DFT results

hexagonal Zr5TiN6 in P63/mcm, #193, (11-22) facet
functional: r²SCAN
surface energy per unit area: 2.1 J m⁻²

monoclinic MgSiAsP in Cc, #9, (11-1) facet
functional: r2SCAN+rVV10
surface energy per unit area: 1.0 J m⁻²

tetragonal CuPN2 in I-42d, #122, (101) facet
functional: r2SCAN+rVV10
remark: may be polar
surface energy per unit area: 2.0 J m⁻²

orthorhombic LiCaBi in Pnma, #62, (101) facet
functional: r²SCAN
surface energy per unit area: 0.7 J m⁻²

tetragonal Ti5Si4 in P41212, #92, (110) facet
functional: r²SCAN
surface energy per unit area: 2.0 J m⁻²

trigonal Zr3TiPb2N2 in P3m1, #156, (01-11) facet
functional: r²SCAN
surface energy per unit area: 1.3 J m⁻²

orthorhombic Nb5B6 in Cmmm, #65, (151) facet
functional: r²SCAN
surface energy per unit area: 3.1 J m⁻²

monoclinic Fe13Ge2 in C2/m, #12, (201) facet
functional: r²SCAN
surface energy per unit area: 2.3 J m⁻²

hexagonal ErCuIn in P-62m, #189, (21-31) facet
functional: r²SCAN
surface energy per unit area: 1.4 J m⁻²

tetragonal Hf2Ni in I4/mcm, #140, (301) facet, no spin
functional: r²SCAN
surface energy per unit area: 2.2 J m⁻²

orthorhombic SrPdIn3 in Pnma, #62, (101) facet
functional: r²SCAN
surface energy per unit area: 0.7 J m⁻²

tetragonal MgAl2Te4 in I-4, #82, (110) facet
functional: r²SCAN
surface energy per unit area: 0.5 J m⁻²

tetragonal Mn3FeAl4 in I4/mmm, #139, (101) facet
functional: r²SCAN
surface energy per unit area: 1.6 J m⁻²

post-perovskite CaIrO3, (130) facet
functional: r²SCAN
surface energy per unit area: 1.4 J m⁻²

tetragonal Fe4CoGa in P4/mmm, #123, (103) facet
functional: r²SCAN
surface energy per unit area: 2.1 J m⁻²

rhombohedral PbSiF6 in R-3, #148, (11-26) facet
functional: r²SCAN
surface energy per unit area: 0.3 J m⁻²